Calculated properties

formula, symmetry, case, theory, remark, result
tetragonal Ti3CN2, No. 129, "(100) face, 6.0 Å film", r2SCAN meta-GGA, -, density of states within about 0.2 eV of the Fermi energy 0.466 states/eV per atom
tetragonal Bi2CuTi4, No. 140, "(101) face, 8.7 Å film", DFT-LDA, -, density of states within about 0.2 eV of the Fermi energy 1.420 states/eV per atom
Ba5Ca, Amm2, "(010) surface, 4.3 Å film", r2SCAN+SOC, "doubtful: the cells may differ in a second way, such as a distortion that only some of them made, so their differences needn't come from the stated change", density of states within about 0.2 eV of the Fermi energy 2.312 states/eV per atom
monoclinic Al5Ag3, No. 8, -, DFT (PBEsol), -, density of states within about 0.2 eV of the Fermi energy 0.258 states/eV per atom
orthorhombic Ni2CoMoSi5, No. 44, -, r2SCAN+rVV10, -, density of states within about 0.2 eV of the Fermi energy 0.492 states/eV per atom
hexagonal AlAuHf, No. 194, "(11-20) face, 8.9 Å film", DFT-LDA, -, density of states within about 0.2 eV of the Fermi energy 0.942 states/eV per atom
VW, Fd-3m, -, HISS, -, density of states within about 0.2 eV of the Fermi energy 0.803 states/eV per atom; average electron speed at the Fermi level 5.755 10⁵ m/s
Zn3HfMg2, -, "thin (101)-oriented layer, about 12 Å thick ({310} on the underlying cubic axes), with In for the outermost Mg", optB88-vdW, -, density of states within about 0.2 eV of the Fermi energy 0.530 states/eV per atom
Ti4Fe, I4/m, "(100) surface, 10.6 Å film", HSE06 hybrid DFT, -, density of states within about 0.2 eV of the Fermi energy 0.773 states/eV per atom
tetragonal Zn3Fe4, No. 139, "(101) face, 8.6 Å film", WC, -, density of states within about 0.2 eV of the Fermi energy 0.799 states/eV per atom; spin polarization near the Fermi level -36.88 %; largest atomic spin magnetic moment 2.946 Bohr magnetons
tetragonal InAg3, No. 139, "(100) face, 4.2 Å film", optB88-vdW, doubtful, density of states within about 0.2 eV of the Fermi energy 0.306 states/eV per atom
tetragonal Ag2Au2La, No. 139, "(100) face, 4.0 Å film", WC, -, density of states within about 0.2 eV of the Fermi energy 0.792 states/eV per atom
Sn4AuIr, -, "thin (101)-oriented layer, about 11 Å thick ({111} on the underlying cubic axes), with Pb for the outermost Sn", DFT-LDA, -, density of states within about 0.2 eV of the Fermi energy 0.413 states/eV per atom
Ca3Ag2Zn, P4/mmm, -, r2SCAN meta-GGA, -, density of states within about 0.2 eV of the Fermi energy 0.726 states/eV per atom
Ba2AuO4, I4/mmm, "(001) surface, 12.9 Å film", DFT (PBEsol), -, density of states within about 0.2 eV of the Fermi energy 0.139 states/eV per atom
NbCrTe5, P21/m, "(010) surface, 9.3 Å film", r2SCAN meta-GGA, -, density of states within about 0.2 eV of the Fermi energy 0.357 states/eV per atom; spin polarization near the Fermi level 61.66 %; largest atomic spin magnetic moment 3.421 Bohr magnetons
rhombohedral ZrTe2, No. 166, "two-dimensional crystal, 4 layers", HSE06+D3(BJ), -, density of states within about 0.2 eV of the Fermi energy 0.147 states/eV per atom
Ba2TaS2Se2, I4/mmm, "(001) surface, 16.1 Å film", r2SCAN+SOC, -, density of states within about 0.2 eV of the Fermi energy 0.462 states/eV per atom
hexagonal Ru5Mo3, No. 187, "(11-20) face, 6.8 Å film", r2SCAN meta-GGA, -, density of states within about 0.2 eV of the Fermi energy 1.105 states/eV per atom
Co2Pt2NiAl, -, "(110) film, about 8 Å thick, with B for the outermost Al", DFT (PBEsol), -, density of states within about 0.2 eV of the Fermi energy 1.200 states/eV per atom; spin polarization near the Fermi level -50.68 %; largest atomic spin magnetic moment 2.007 Bohr magnetons
tetragonal In4Ag, No. 87, -, DFT-LDA, -, density of states within about 0.2 eV of the Fermi energy 0.456 states/eV per atom
Ag6InAl, R-3, "(11-20) surface, 3.8 Å film", HSE06 hybrid DFT, -, density of states within about 0.2 eV of the Fermi energy 0.379 states/eV per atom
Ti2GaC, R-3m, "(11-20) surface, 6.1 Å film", r2SCAN meta-GGA, -, density of states within about 0.2 eV of the Fermi energy 0.740 states/eV per atom
tetragonal ZrScN2, No. 123, "(110) face, 9.0 Å film", r2SCAN+SOC, -, density of states within about 0.2 eV of the Fermi energy 0.182 states/eV per atom
Nb2IrPdSi2, Pmc21, "(010) surface, 22.0 Å film", DFT-LDA, -, density of states within about 0.2 eV of the Fermi energy 0.682 states/eV per atom
tetragonal SnRh2Y, No. 139, "(100) face, 6.7 Å film", DFT (PBEsol), doubtful, density of states within about 0.2 eV of the Fermi energy 0.632 states/eV per atom
La2Ni2Ag, P4/mbm, "(101) surface, 10.1 Å film", r2SCAN meta-GGA, -, density of states within about 0.2 eV of the Fermi energy 0.736 states/eV per atom
In5Ag, -, "thin (110)-oriented layer, about 9 Å thick, with Zn for the outermost In", HSE06 hybrid DFT, doubtful, density of states within about 0.2 eV of the Fermi energy 0.310 states/eV per atom
rhombohedral MoV6, No. 148, "(11-20) face, 16.7 Å film", DFT (PBEsol), -, density of states within about 0.2 eV of the Fermi energy 1.458 states/eV per atom
CrRuIrGa, -, "(110) film, about 10 Å thick", DFT (PBEsol), not the ground state, density of states within about 0.2 eV of the Fermi energy 1.008 states/eV per atom; spin polarization near the Fermi level 49.30 %; largest atomic spin magnetic moment 2.175 Bohr magnetons
tetragonal Al2AgNi, No. 123, "(110) face, 10.2 Å film", r2SCAN meta-GGA, doubtful, density of states within about 0.2 eV of the Fermi energy 0.324 states/eV per atom
tetragonal CuNiZrSi2, No. 119, -, SCAN+rVV10, -, density of states within about 0.2 eV of the Fermi energy 0.260 states/eV per atom